{"formula": "intermetallic MgIrZn", "sg": "#74", "case": "substitutional Au on the Ir site (AuIr), dopant: Au, 25%", "xc": "WC", "D(E) averaged from about 0.4 eV below to about 0.4 eV above EF [states/eV per atom]": 0.427}
{"formula": "FeSN", "sg": "#31", "xc": "HSE03", "D(E) averaged from about 0.4 eV below to about 0.4 eV above EF [states/eV per atom]": 0.030, "spin polarisation of the electronic states near the Fermi level [%]": -68.03, "maximum site-projected spin moment [μB]": 1.004}
{"formula": "NpB12 (neptunium boride)", "sg": "#225", "xc": "PBEsol+SOC", "remark": "doubtful", "D(E) averaged from about 0.4 eV below to about 0.4 eV above EF [states/eV per atom]": 0.385, "maximum site-projected spin moment [μB]": 0.002}
{"formula": "C15 NbCr2", "sg": "#227", "case": "substitutional Cu on the Nb site (CuNb), on 1 of 8 sublattice sites", "xc": "TPSS", "D(E) averaged from about 0.4 eV below to about 0.4 eV above EF [states/eV per atom]": 0.916}
{"formula": "intermetallic MgAg3Ga3", "sg": "#148", "case": "neutral Ag antisite on the Mg site (AgMg), 28-atom supercell", "xc": "PBEsol", "D(E) averaged from about 0.4 eV below to about 0.4 eV above EF [states/eV per atom]": 0.249}
{"formula": "CaPd4Al6", "sg": "P-6m2", "case": "Ni substituting for Pd (9-fold site), 1 in 12", "xc": "HSE06", "D(E) averaged from about 0.4 eV below to about 0.4 eV above EF [states/eV per atom]": 0.285}
{"formula": "Ti4NbC4 (titanium niobium carbide)", "sg": "#87", "case": "substitutional Si on the C site (SiC), on 1 of 16 sublattice sites", "xc": "PBEsol", "D(E) averaged from about 0.4 eV below to about 0.4 eV above EF [states/eV per atom]": 0.391}
{"formula": "intermetallic Ru2FeAl", "sg": "#166", "case": "substitutional Mn on the Ru site (MnRu), on 1 of 16 sublattice sites", "xc": "HSE06", "D(E) averaged from about 0.4 eV below to about 0.4 eV above EF [states/eV per atom]": 0.347, "spin polarisation of the electronic states near the Fermi level [%]": 1.22, "total spin magnetic moment of the cell [μB]": 3.166, "maximum site-projected spin moment [μB]": 4.020}
{"formula": "intermetallic CoPt4Ni2Cu", "sg": "#99", "case": "substitutional Mn on the Ni site (MnNi) (site 2 of 2), dopant: Mn, 25%", "xc": "vdW-DF-C09", "D(E) averaged from about 0.4 eV below to about 0.4 eV above EF [states/eV per atom]": 1.128, "spin polarisation of the electronic states near the Fermi level [%]": -17.80, "total spin magnetic moment of the cell [μB]": 10.53, "maximum site-projected spin moment [μB]": 3.261}
{"formula": "intermetallic Zr2AgIn", "sg": "#139", "case": "neutral Zr antisite on the In site (ZrIn), 32-atom supercell", "xc": "HSE06", "D(E) averaged from about 0.4 eV below to about 0.4 eV above EF [states/eV per atom]": 0.818}
{"formula": "RuBi2O6", "sg": "C2/m", "case": "Si substituting for Bi (8-fold site), 1 in 8", "xc": "PBEsol", "D(E) averaged from about 0.4 eV below to about 0.4 eV above EF [states/eV per atom]": 0.381}
{"formula": "TaNb2WS8 (tantalum niobium tungsten sulfide)", "sg": "#187", "case": "substitutional Se on the S site (SeS) (site 3 of 4), on 1 of 32 sublattice sites", "xc": "optB88-vdW", "remark": "doubtful: the cells may differ in a second way, such as a distortion that only some of them made, so their differences needn't come from the stated change", "D(E) averaged from about 0.4 eV below to about 0.4 eV above EF [states/eV per atom]": 0.510}
{"formula": "TaSn2S3Te3", "sg": "Cm", "xc": "LDA", "D(E) averaged from about 0.4 eV below to about 0.4 eV above EF [states/eV per atom]": 0.430}
{"formula": "VSb3Se8", "sg": "#166", "xc": "LDA", "D(E) averaged from about 0.4 eV below to about 0.4 eV above EF [states/eV per atom]": 0.419, "spin polarisation of the electronic states near the Fermi level [%]": 13.47, "maximum site-projected spin moment [μB]": 0.964}
{"formula": "Hf3ZrO (hafnium zirconium oxide)", "sg": "#221", "case": "substitutional N on the O site (NO), dopant: N, 25%", "xc": "LDA", "D(E) averaged from about 0.4 eV below to about 0.4 eV above EF [states/eV per atom]": 0.713}
{"formula": "Zr8C3N2", "sg": "C2/m", "case": "P substituting for C (site 2 of 2), 1 in 6", "xc": "r2SCAN", "D(E) averaged from about 0.4 eV below to about 0.4 eV above EF [states/eV per atom]": 0.439}
{"formula": "intermetallic Ir3CuZn4", "sg": "#139", "case": "substitutional Li on the Zn site (LiZn), dopant: Li, 6.25%", "xc": "r2SCAN", "D(E) averaged from about 0.4 eV below to about 0.4 eV above EF [states/eV per atom]": 0.423}
{"formula": "Ti3SiC", "sg": "#63", "case": "substitutional Mn on the Ti site (MnTi) (14-fold site), on 1 of 18 sublattice sites", "xc": "HISS", "D(E) averaged from about 0.4 eV below to about 0.4 eV above EF [states/eV per atom]": 0.406, "spin polarisation of the electronic states near the Fermi level [%]": -2.60, "total spin magnetic moment of the cell [μB]": 4.278, "maximum site-projected spin moment [μB]": 3.773}
{"formula": "MoReS3Se", "sg": "#8", "xc": "r2SCAN+D3(BJ)", "remark": "doubtful: the average over energy may be far from the value at the Fermi level itself, and can even change the other way", "D(E) averaged from about 0.4 eV below to about 0.4 eV above EF [states/eV per atom]": 0.417}
{"formula": "intermetallic Ir4Ga3Al", "sg": "#123", "case": "neutral He interstitial (He(i)), 32-atom supercell", "xc": "PBEsol", "remark": "doubtful", "D(E) averaged from about 0.4 eV below to about 0.4 eV above EF [states/eV per atom]": 0.274}
{"formula": "intermetallic La2AgBi", "sg": "#123", "case": "neutral La interstitial (La(i)), 32-atom supercell", "xc": "r2SCAN", "D(E) averaged from about 0.4 eV below to about 0.4 eV above EF [states/eV per atom]": 0.864}
{"formula": "intermetallic Au4CuGa2", "sg": "#55", "xc": "HSE06", "D(E) averaged from about 0.4 eV below to about 0.4 eV above EF [states/eV per atom]": 0.252}
{"formula": "6H-BaRuO3", "sg": "#194", "case": "substitutional F on the O site (FO) (site 1 of 2), on 1 of 18 sublattice sites", "xc": "HSE06", "remark": "doubtful: the cell isn't fully relaxed", "D(E) averaged from about 0.4 eV below to about 0.4 eV above EF [states/eV per atom]": 0.262}
{"formula": "intermetallic TiNi7", "sg": "#187", "case": "neutral Ti antisite on the Ni site (TiNi) (site 1 of 3), 24-atom supercell", "xc": "GAM", "D(E) averaged from about 0.4 eV below to about 0.4 eV above EF [states/eV per atom]": 1.147, "spin polarisation of the electronic states near the Fermi level [%]": -22.93, "total spin magnetic moment of the cell [μB]": 2.502, "maximum site-projected spin moment [μB]": 0.543}
{"formula": "SrMg4La", "sg": "F-43m", "xc": "vdW-DF2", "D(E) averaged from about 0.4 eV below to about 0.4 eV above EF [states/eV per atom]": 0.867}
{"formula": "BaSr2Ag3O6 (barium strontium silver oxide)", "sg": "#12", "xc": "BEEF-vdW", "D(E) averaged from about 0.4 eV below to about 0.4 eV above EF [states/eV per atom]": 0.213}
{"formula": "RhPO5", "sg": "C2/c", "case": "neutral P interstitial, 28-atom cell", "xc": "r2SCAN", "remark": "doubtful", "D(E) averaged from about 0.4 eV below to about 0.4 eV above EF [states/eV per atom]": 0.143}
{"formula": "LaIrSbO", "sg": "#129", "case": "neutral Ir antisite on the La site (IrLa), 32-atom supercell", "xc": "HSE06", "D(E) averaged from about 0.4 eV below to about 0.4 eV above EF [states/eV per atom]": 0.198}
{"formula": "ZrIrSi (zirconium iridium silicide)", "sg": "#62", "xc": "r2SCAN", "D(E) averaged from about 0.4 eV below to about 0.4 eV above EF [states/eV per atom]": 0.501, "shear modulus (VRH average) [GPa]": 120.1, "Young's modulus (Voigt–Reuss–Hill average) [GPa]": 303.7, "νH": 0.265, "vL (polycrystal) [km/s]": 5.907, "S-wave velocity of the polycrystalline material [km/s]": 3.341}
{"formula": "HfTiV2Ge2", "sg": "I4mm", "case": "Nb substituting for Ti, 1 in 5", "xc": "optB88-vdW", "D(E) averaged from about 0.4 eV below to about 0.4 eV above EF [states/eV per atom]": 0.571}
{"formula": "La4P3F", "sg": "#65", "case": "substitutional S on the P site (SP) (site 2 of 2), on 1 of 12 sublattice sites", "xc": "HSE06", "remark": "doubtful: the cells may differ in a second way, such as a distortion that only some of them made, so their differences needn't come from the stated change", "D(E) averaged from about 0.4 eV below to about 0.4 eV above EF [states/eV per atom]": 0.352}
{"formula": "Ti4InBiN2 (titanium indium bismuth nitride)", "sg": "#187", "xc": "HSE06", "D(E) averaged from about 0.4 eV below to about 0.4 eV above EF [states/eV per atom]": 0.453}